Task: estimate the r2SCAN result for tetragonal spinel NbZnLiO4 (temp. 300 K).
Answer: third- to second-order force ratio F3/F2 in percent at classical thermal displacements 17, percent of heat-carrying phonon scattering due to four-phonon processes 10 and wave-like tunneling share of κL in percent 10